DFT results

| Crystal | Functional | Remark | Energy barrier for passing through the monolayer from its lowest-energy site [eV] |
|---|---|---|---|
| single Ru atom on freestanding 1T-TiS2 monolayer with one S vacancy in the top S layer | RPBE on r2SCAN+rVV10 geometries | not checked against measurements; a lower state that displaces an atom of the sheet isn't counted | 1.54 |